Calculated properties

aqueous [Fe(C2HO4)(H2O)5]²⁺ ion, octahedral, sextet, ligand bound by 1 carboxyl O, protonated at carboxyl O; ligand, in any protonation state: oxalate | B3LYP-D4/C-PCM with no outer waters | max. harmonic vib. freq.: 3800 cm^-1
aqueous [In(CH3N5)(OH)(H2O)4]²⁺ ion, octahedral, singlet, ligand bound by 1 ring N, protonated at ring N; ligand, in any protonation state: 5-aminotetrazolate | B3LYP-D4/C-PCM with no outer waters | max. harmonic vib. freq.: 3805 cm^-1
aqueous [Ni(C2H8N2)2(H2O)2]²⁺ ion, octahedral, triplet, ligand bound by 4 amine N; ligand, in any protonation state: ethylenediamine | B3LYP-D4/C-PCM with no outer waters | max. harmonic vib. freq.: 3831 cm^-1
[Ga(C3H10N2)(H2O)4]³⁺ in aqueous solution, octahedral, singlet, ligand bound by 2 amine N; ligand, in any protonation state: 1,3-diaminopropane | B3LYP-D4/C-PCM with no outer waters | max. harmonic vib. freq.: 3792 cm^-1
aqueous-phase [MoCl6]−, octahedral, spin multiplicity 2 | B3LYP-D4/C-PCM with no outer waters | max. harmonic vib. freq.: 354 cm^-1
aqueous [Ti(CH3O3S)(OH)3(H2O)2], distorted octahedral, singlet, ligand bound by 1 sulfuryl O; ligand, in any protonation state: methanesulfonate | B3LYP-D4/C-PCM with no outer waters | max. harmonic vib. freq.: 3822 cm^-1
[Cr(NH3)5(H2O)]³⁺ in aqueous solution, oct., spin mult. 4 | B3LYP-D4/C-PCM with no outer waters | max. harmonic vib. freq.: 3796 cm^-1
aqueous [Cu(C2H8N2)2]⁺ ion, distorted tetrahedral, singlet, ligand bound by 4 amine N; ligand, in any protonation state: ethylenediamine | B3LYP-D4/C-PCM with no outer waters | max. harmonic vib. freq.: 3564 cm^-1
aqueous [Ce(HO2)2(OH)(H2O)4], roughly square antiprismatic, doublet, ligand bound by 2 O and 1 OH, protonated at O and coordinated O; ligand, in any protonation state: peroxide | B3LYP-D4/C-PCM with no outer waters | max. harmonic vib. freq.: 3847 cm^-1
uncharged aqueous species [Ta(C2H3O2)2(OH)3], distorted pentagonal bipyramidal, singlet, ligand bound by 4 carboxyl O; ligand, in any protonation state: acetate | B3LYP-D4/C-PCM with no outer waters | max. harmonic vib. freq.: 3818 cm^-1
aqueous [TaOF3(OH)(H2O)]⁻, distorted octahedral, singlet | B3LYP-D4/C-PCM with no outer waters | max. harmonic vib. freq.: 3827 cm^-1
uncharged aqueous species [CaF(OH)(H2O)6], distorted square antiprismatic, singlet | B3LYP-D4/C-PCM with no outer waters | max. harmonic vib. freq.: 3844 cm^-1